Simulation summary

Crystal & Space group & System & Theory & Ionization potential [eV] \\
\hline
Cd$_{4}$ZnS$_{2}$Se$_{3}$ & Imm2, #44 & (100) face, 6.2 Å thick & optB88-vdW & 5.8 \\
strontium hafnium tin oxide Sr$_{2}$HfSnO$_{6}$ & I4/m, #87 & (100) face, 11.3 Å thick & DFT-LDA & 6.4 \\
GaAl2PAs2 & P3m1 & (11-20) surface, 5.9 Å film & HSE06@PBE & 5.8 \\
ZnSiCS & R3m, #160 & (11$\bar{2}$0) face, 8.2 Å thick & PBE+D3(BJ) & 4.7 \\
nickel gallium sulfide NiGa$_{2}$S$_{4}$ & - & 2D sheet & LDA+U & 5.2 \\
beta-MgCl$_{2}$ & - & 2D sheet, 4 layers thick & DFT-LDA & 8.4 \\
SiGe & P3m1 & (11-20) surface, 5.9 Å film, hydrogen-capped & HSE06@PBE & 5.1 \\
Cd$_{2}$AsCl & P3m1, #156 & (11$\bar{2}$0) face, 6.7 Å thick & PBEsol+D3(BJ) & 5.2 \\